Computed values

Measurements on ZrSiO4 (zircon, I41/amd) find a bulk modulus of 227 GPa (single crystal, linear P-V fit, static compression XRD). Calculations on reidite (ZrSiO4) (I41/a) with DFT (PBEsol) yield an incompressibility of 244 GPa.
With DFT (PBEsol), we obtain for hexagonal ordered Ta0.5Nb0.5C (P-6m2) an incompressibility of 298 GPa.
With PET-OMAD-S (machine-learned potential), we obtain for hexagonal barium aluminum silicide BaAlSi (P-6m2) (on the lattice of BaAlGe) an incompressibility of 42 GPa.
With DFT (PBEsol), we obtain for TiNb2 (P-3m1) an incompressibility of 159 GPa.